Calculated properties

crystal  space group  functional  optical absorption edge at 1 μm⁻¹ (direct transitions only) [eV]  theoretical optical absorption onset relative to Eg [eV]  optical absorption edge at 10 μm⁻¹ (direct transitions only) [eV]  direct optical absorption coefficient α at λ = 589 nm [per μm]  maximum theoretical PV efficiency for a 0.5-micrometer-thick absorber (direct absorption only) [%]
monoclinic C13H18BrClO3  No. 4  r2SCAN+rVV10 shifted to the HSE06 gap  5.49  0.04  5.65  0.00  0.0
rhombohedral Na4OsH6  No. 167  r2SCAN shifted to the HSE06 gap + spin-orbit coupling  3.46  0.41  4.13  0.00  1.6
monoclinic LiScW2O8  No. 15  r2SCAN shifted to the HSE06 gap  5.06  0.15  5.14  0.00  0.0
C22H14O  P-1  r2SCAN+rVV10 shifted to the HSE06 gap  3.29  0.07  3.38  0.00  2.1